Computed values

- gaseous Al2Ni(acac)4(OiPr)4, from the crystal with space group Ccce, 2 formula units per primitive cell: r2SCAN on an unrelaxed geometry taken from a crystal S = 0 − S = 1 energy difference 142 kJ/mol